Simulation summary

Ge2ZrSiO6 (space group Pmm2) by PBEsol -> CBM effective mass 0.38 m0